Computed values

Crystal, Space group, Case, Theory, Remark, Result
Sr2OsGa, R3m, -, r2SCAN+SOC, -, ΔEf -0.08 eV/atom
InS, Pnnm, -, r2SCAN, -, "softest optical mode frequency at q = 0 (negative if unstable) 41.42 1/cm; relative permittivity εr (electronic contribution, averaged over directions) 7.829; orientationally averaged refractive index in the long-wavelength limit 2.798"
TiMg2, P6/mmm, -, HSE06, "doubtful: a missing or small moment may come from starting with too little spin, or none", electronic DOS in a window of about ±0.2 eV centered on the Fermi energy 0.986 states/eV per atom; Fermi-surface average of vF 2.759 10⁵ m/s
Sc3Ir2Ni, Cmmm, -, MACE-MPA-0 (machine-learned potential), -, ΔEf -0.86 eV/atom
LaIrNi, P-6m2, -, HSE06, -, electronic DOS in a window of about ±0.2 eV centered on the Fermi energy 0.329 states/eV per atom; Fermi-surface average of vF 2.814 10⁵ m/s
RbNaAuBi, Ama2, -, LDA, -, cell volume per atom 30.9 Å^3/atom
Al2WMo, Fm-3m, -, HSE06, -, ΔEf 0.33 eV/atom
YScSb, P4/nmm, -, r2SCAN, -, theoretical density 5.521 g/cm^3; mean nearest-neighbor separation 3.090 angstrom; cell parameter a 4.340 angstrom; c-axis lattice parameter 8.165 angstrom; mean Sb-site bond distance (CN = 9) 3.109 angstrom
InGa2Al2As5, R3m, -, optB86b-vdW, -, directional harmonic mean hole mass ⟨1/mh*⟩⁻¹ 0.117 mₑ
Sn2GeSi5, P3m1, -, PBEsol, -, ΔEf 0.14 eV/atom
MgAgP, P4/nmm, -, WC, doubtful: it includes the strain energy of another functional's geometry, ΔEf -0.31 eV/atom
Sc2AlTl, Fm-3m, -, LDA, -, calculated band gap Eg 0.00 eV
BSiPN4, R3, -, optPBE-vdW, -, softest optical mode frequency at q = 0 (negative if unstable) 185.5 1/cm
Mg2SeTe, P3m1, -, PBEsol, -, softest optical mode frequency at q = 0 (negative if unstable) 45.31 1/cm; Tr(κL)/3 at 300 K 7.949 W/(m·K); κ_lat ⊥ c at 300 K 8.426 W/(m·K); c-axis lattice thermal conductivity at 300 K 6.994 W/(m·K); lattice thermal conductivity (κxx + κyy + κzz)/3 at 300 K with one isotope per element 8.269 W/(m·K)
CsGaCl3, P-1, -, PBEsol, -, εs 5.8
Cs2LiAlCl6, Fm-3m, -, PBEsol, without LO-TO splitting, highest Γ-point phonon frequency 337 1/cm
Zr2MgIn, I4/mmm, -, MACE-MPA-0 (machine-learned potential), -, elastic constant C44 76.11 GPa; Poisson's ratio (Hill) 0.284; isotropic aggregate VP 4.840 km/s; transverse wave speed cT in a polycrystalline solid 2.660 km/s; θD from the mean sound velocity 314.7 K
VMo5Al2, P-4m2, -, r2SCAN, -, ΔEf -0.28 eV/atom
Sr4Ga6O12Te, I-43m, on the lattice of Sr4Al6O12Te, HSE06, -, mean nearest-neighbor separation 1.963 angstrom; mean Ga-site bond distance (CN = 4) 1.806 angstrom
ScInTeS5, P1, -, HSE06, -, bulk modulus B 17 GPa
Ag2TlInI4, P2/m, -, r2SCAN, -, "softest optical mode frequency at q = 0 (negative if unstable) 19.50 1/cm; relative permittivity εr (electronic contribution, averaged over directions) 6.580; orientationally averaged refractive index in the long-wavelength limit 2.565"
MnFeInGa, Pmmm, -2% biaxial strain in the (010) plane, PBEsol, without LO-TO splitting, highest Γ-point phonon frequency 255 1/cm
InGaY2N4, R3m, +3.6% uniaxial strain along [11-20], DD-r2SCANH, -, calculated band gap Eg 1.82 eV
CoCu5Al6, C2/m, -, r2SCAN, -, electronic DOS in a window of about ±0.4 eV centered on the Fermi energy 0.221 states/eV per atom; max. Γ phonon freq. (computed cell) 348.6 1/cm
HfS, I41md, on the lattice of TiS, HSE06, -, softest optical mode frequency at q = 0 (negative if unstable) 157.2 1/cm
ScAlF6, Fm-3m, -, SOGGA11, -, cell volume per atom 15.0 Å^3/atom
rock-salt AlP, Fm-3m, -, r2SCAN, -, cell volume per atom 16.1 Å^3/atom
TiNbC2, Pmm2, -, HSE06, -, cell volume per atom 11.1 Å^3/atom
InAl2GaAsBi3, Pm, -, PET-MAD-S 1.6 (machine-learned potential), -, cell volume per atom 31.1 Å^3/atom
MgTiGa6, P4/mmm, -, r2SCAN+D3(BJ), -, ΔEf -0.20 eV/atom
Cd2SnPbAs4, I-42m, -, PBEsol, without LO-TO splitting, highest Γ-point phonon frequency 216 1/cm
cubic perovskite BaSnO3, -, -, r2SCAN, -, max. Γ phonon freq. (computed cell) 754.0 1/cm